Computed values

HSEsol predicts that the Hf-W-Ni compound Hf₂WNi (P4/mmm, No. 123) (at the lattice parameters of Ti₂WNi) has a D(E) averaged from about 0.2 eV below to about 0.2 eV above EF of 0.595 states/eV per atom and a ⟨vF⟩ of 4.733 10⁵ m/s. OFR2 predicts that strontium aluminum oxide (SrAlO₃) (Pm-3m, No. 221) (+1.5% shear, axes [110] and [001]) has a D(E) averaged from about 0.2 eV below to about 0.2 eV above EF of 0.748 states/eV per atom, an E(ε) − E(0) of 0.543 meV atom⁻¹ and a τ of 1.102 GPa. SCAN+rVV10 gives the V-Ru-Zn compound VRu₂Zn (Fm-3m, No. 225) (under an applied pressure of 10 GPa) a D(E) averaged from about 0.2 eV below to about 0.2 eV above EF of 0.764 states/eV per atom and a ⟨vF⟩ of 3.609 10⁵ m/s. WC gives Pd5Ga (P-62m) (remark: doubtful) a D(E) averaged from about 0.2 eV below to about 0.2 eV above EF of 0.860 states/eV per atom. DFT-LDA predicts that silver boride (Ag₂B) (P-3m1, No. 164) has a D(E) averaged from about 0.2 eV below to about 0.2 eV above EF of 0.258 states/eV per atom. r²SCAN gives InGaPSb (P3m1, No. 156) (-1% (0001) biaxial strain) a D(E) averaged from about 0.2 eV below to about 0.2 eV above EF of 0.121 states/eV per atom, an E(ε) − E(0) of 2.075 meV atom⁻¹ and an average in-plane stress (tensile positive) of -1.164 GPa. HSE predicts that Sr2PtAl (R3m) (-1% uniaxial strain along [11-20]) has a D(E) averaged from about 0.2 eV below to about 0.2 eV above EF of 0.659 states/eV per atom, a ⟨vF⟩ of 5.327 10⁵ m/s, an E(ε) − E(0) of 0.460 meV atom⁻¹ and a uniaxial tensile stress (negative in compression) of -0.354 GPa. HSE predicts that magnesium silicide (Mg₂Si) (P-62m, No. 189) has a D(E) averaged from about 0.2 eV below to about 0.2 eV above EF of 0.153 states/eV per atom.